* AlN with dual cation substitution by Mg (4.17%) and V (2.08%) in the layered-hexagonal (h-BN-type) phase, layers held planar, relaxed lattice parameters and positions (zero stress), one Al45Mg2VN48 SQS, no configurational averaging: r2SCAN+rVV10 mean q_B(Al) 2.53 e, mean q_B(Mg) 1.71 e, mean q_B(V) 2.03 e, mean q_B(N) -2.48 e